DFT results

| crystal | symmetry | system | method | remark | result |
|---|---|---|---|---|---|
| an isolated pair of neutral Kr and In atoms | - | lowest electronic state found, relative to the separate atoms | scalar-relativistic PBE0 | not checked against measurements | potential energy of interaction with the atoms 3.5 Å apart 0.002 eV |
| amorphous 1:2:1 indium-gallium-zinc oxide | - | Ga atom (bonded to 4 O; 2.75 Å from the defect) at interstitial H (charge -1; as a hydroxyl; nearest metals Ga at 2.4 Å, Zn at 2.5 Å, Zn at 2.5 Å, In at 2.6 Å and Ga at 2.8 Å) | r2SCAN | not checked against measurements; a learned potential made the glass; metals trap two of the electrons, and in HSE06 such forms are almost never as stable as charge +1; without the cell's charged background, about 0.2 eV higher per unit of positive charge; with the core hole its sign may differ | initial-state chemical shift of the Ga 1s binding energy from its mean in the defect-free film -0.07 eV; initial-state Ga 1s core-level binding energy shift relative to the same atom in the defect-free structure 0.00 eV |
| SiO* → O* + Si* on Si-terminated tetragonal MoSi2(112) | - | - | rev-vdW-DF2 | not checked against measurements; the surface itself rearranges | reaction energy E_rxn, non-interacting separate adsorbates 0.06 eV |
| a-InGaZnO4 | - | O atom (of a hydroxyl; neighbours Zn at 2.03 Å (which has 4 O), In at 2.19 Å (5 O), Zn at 2.42 Å (5 O); H at 0.977 Å; 0.98 Å from the defect) at interstitial H (charge +1; as a hydroxyl; nearest metals Ga at 2.3 Å, Zn at 2.5 Å, Zn at 2.5 Å, In at 2.6 Å and Zn at 2.7 Å), 1 eV broadening, energy scale calibrated to ZnO's measured peak | r²SCAN with a full core hole | such values missed their lab check; a learned potential made the glass | O K-edge absorption onset at a cross section of 0.25 Mb 533.26 eV; intensity-weighted mean energy of the O K-edge absorption (528–548 eV) 539.06 eV; O K-edge XANES peak energy (peak 1 of 2) 536.1 eV; energy of the 2nd of 2 maxima in the oxygen K-edge X-ray absorption spectrum 538.4 eV |
| Ta | No. 229 | freestanding 1.17 nm thick membrane with (110) surface orientation, made, 5 atomic layers, with 6.5 Cl atoms/nm² adsorbed in an ordered layer on the top face | r2SCAN | - | relaxed interlayer spacing d_1,2 (layers numbered from the top) 2.278 Å; relaxed interlayer spacing d_2,3 (layers numbered from the top) 2.326 Å; relaxed interlayer spacing d_3,4 (layers numbered from the top) 2.348 Å |
| amorphous MoO3 with 4.1 OH per nm² (a model of molybdenum's native oxide) | - | tetrakis(dimethylamido)hafnium adsorbed on a full inhibitor layer of (dimethylamino)trimethylsilane (bound by SiMe3(NMe2) + H* → SiC3H9* + C2H7N; 2.7 per nm²), less one molecule per cell,, 1.46 nm² cell | HSE06-D3(BJ)//r²SCAN+rVV10 | not checked against measurements; one patch of a glass that a learned potential made | molecular adsorption energy, E(surface + molecule) − E(surface) − E(molecule) -1.25 eV |
| Pca2₁ ZrO2 with 18.8% Fe on cation sites, compensated by vacancies on 4.69% of O sites | - | stress-free, one quasi-random Zr26Fe6O61 cell, uniform polarization reversal through the tetragonal structure | r²SCAN+rVV10 | includes an atom's hop to another site; an electronic state is unsure | mean displacement of the anion sublattice relative to the cation sublattice 0.406 Å; Z* of an anion averaged over its travel -1.98 e |
| clean Si(001)-2×1, with one Sb atom in the nearest like top site that isn't bonded to the site | - | reaction AsH3(g) → AsH2* + H* (dissociative adsorption) at the two atoms of one dimer (bare Si and bare Si), 2.36 nm² cell | r²SCAN+rVV10 | not checked against measurements | ΔE_ads before reaction (negative if bound) -0.94 eV; reaction energy with the separated reactants as the zero of energy, to the product -2.58 eV |
| beta-Si3N4 | - | Os_Si, net spin 2 μB at charge -4 and 1 μB at charge -5, in a metastable form at charge -5 | r2SCAN | one charge is never the lowest (negative U); the spin is unsure; an unsure charge correction; such values missed their lab check | Franck–Condon shift d_FC in charge state -4, from the geometry of charge state -5 0.85 eV; Huang–Rhys factor in charge state -4, starting from the geometry of charge state -5 27; effective mode energy in charge state -4, one-dimensional -4/-5 configuration coordinate 25 meV; Franck–Condon shift d_FC in charge state -5, from the geometry of charge state -4 1.07 eV; Huang–Rhys factor in charge state -5, starting from the geometry of charge state -4 31; effective mode energy in charge state -5, one-dimensional -4/-5 configuration coordinate 29 meV |
| amorphous Al2O3 with 7.2 F atoms/nm² | - | C atom (bonded to H, 2 C and N; one of 2 alike) of intact adsorbed SiH3(NiPr2), coverage 0.90 per nm² | r²SCAN+rVV10 | one small patch, and a learned potential made the glass; the surface is metastable, as it has a lower form; a bond of the surface opens | bonded C–H distance 1.09 Å; r(C-C) 1.53 Å; bonded C–N distance 1.55 Å; vertical position with respect to the top non-H surface atom prior to adsorption 1.2 Å |
| SiO2 (amorphous) | - | one Ar atom, at one cell's bottleneck, in a ring of 7 Si and 7 O atoms, centred 2.08 Å from the nearest atom of the undisturbed glass, closest contact Ar to O 2.70 Å | r²SCAN+rVV10 | not checked against measurements; a learned potential made the glass | permeation barrier (highest point on the lowest-barrier path through the glass, relative to the free gas) 0.96 eV; bottleneck energy of the easiest diffusion path through the glass, relative to the most stable site 1.21 eV; ZPVE contribution to the permeation energy barrier 0.03 eV |
| the aqueous equilibrium [NbO(C2H4NO2)(OH)2(H2O)] ⇌ [NbO(C2H4NO2)(OH)3]⁻ + H⁺ | - | ligand, in any protonation state: glycinate | ωB97M-V/SMD//B3LYP-D4 with 12 explicit outer waters plus a DLPNO-CCSD(T) correction found without them | the same calculation in ωB97M-V/SMD missed its lab check; the method's mean absolute error on like measurements is 1.9 log units | −log K_a at 25 °C 5.4 |